HfZrSn (I4mm, #107) by hybrid DFT (HSE06) → D(E) averaged from about 0.2 eV below to about 0.2 eV above EF 0.361 states/eV per atom, average vF 3.609 10⁵ m/s